DFT results

[DFT-PBEsol] antipolar orthorhombic (Pbca) Hf0.5Zr0.5O2 with Ge on 6.25% of the cation sites, clamped to the polar phase's (111) plane at 0% biaxial strain, in its own lowest orientation, one quasi-random Hf15Zr15Ge2O64 cell (remark: not checked against measurements): shortest edge of the pseudocubic cell = 5.003 Å, middle edge of the pseudocubic cell = 5.055 Å, longest edge of the pseudocubic cell = 5.232 Å
[harmonic transition-state theory on optB88-vdW//rev-vdW-DF2] reaction Rh(C2H4)2(Cp)* → Rh(C2H4)(Cp)* + C2H4* on Rh(111) precovered with 3.8 NH per nm², slab area 1.57 × 10⁻¹⁴ cm² per cell (remark: the same calculation in rev-vdW-DF2 missed its lab check on clean surfaces' barriers; any barrier to entering the layer is left out; only an estimate, as no saddle converged; may be too fast, as any rise to the separated fragments isn't counted): log10 of the reaction probability per collision from the gas (300 °C, if the layer doesn't block it) = -3.2
[a collision-limit estimate on r2SCAN-D4//PBE0-D3(BJ)] gas-phase reaction Pd(PF3)2 → Pd(PF3) + PF3 (remark: not checked against measurements): log10 of an upper bound on the high-pressure rate constant in s⁻¹ (200 °C) = 1.9, log10 of an upper bound on the high-pressure rate constant in s⁻¹ (300 °C) = 4.6, log10 of an upper bound on the high-pressure rate constant in s⁻¹ (400 °C) = 6.6
[PBEsol ΔSCF on r2SCAN+rVV10 geometries] amorphous Al2O3 with 7.2 OH per nm², F atom (in a molecule with no bond to the surface; bonded to S; F-S 1.57 Å) of intact adsorbed SF4, coverage 0.90 per nm² (remark: its lab check passed, but had no case like this; one small patch, and a learned potential made the glass; the surface is metastable, as it has a lower form; partly dissociated, with a bond stretched by over 18%; at best metastable, as a reacted form is lower; less sure, as electrons probably drifted into a level that the hole pulls down): core-level F 1s binding energy (from the vacuum level of the adsorbate-free surface, calibrated to one measured line) = 693.79 eV
[CCSD(T)//ωB97X-D3(BJ)] the gas-phase ion-pair formation e⁻ + CHFBr2 → CFBr2⁺ + H⁻ + e⁻ (remark: not checked against measurements): thermochemical threshold energy at 0 K = 11.40 eV
[optB88-vdW//rev-vdW-DF2] CH3OH* fragmentation step giving CH3* + OH* on an Mo(110) slab (remark: the same calculation in rev-vdW-DF2 missed its lab check; a lower path, on which other bonds change too, may exist): activation barrier from the adsorbed reactant = 1.02 eV, energy of the transition state relative to the gas-phase reactant = 0.15 eV
[RPBE//rev-vdW-DF2] breakdown of the cyclopentadienyl complex Al(CH3CH(CH2)CH3)2(Cp) into Al(CH3CH(CH2)CH3)(Cp) and CH3CH(CH2)CH3 (all adsorbed) on the aluminum/nickel-terminated (110) face of NiAl (remark: the saddle has no imaginary mode on a rigid slab; the reactant is unbound in this method, so this means little): activation barrier from the adsorbed reactant = 0.17 eV
[r2SCAN on r2SCAN+rVV10 geometries] bare Cu(111), O atom (bonded to Mo) of intact adsorbed MoO2Cl2, coverage 1.14 per nm² (remark: partly dissociated, with a bond stretched by over 18%; at best metastable, as a reacted form is lower): Bader charge of O (ground state) = -0.78 e, Bader charge of O (with the core hole, counting its charge) = -0.58 e, adsorbate's gain of Bader electrons with the core hole (which overstates the charge transfer) = 0.92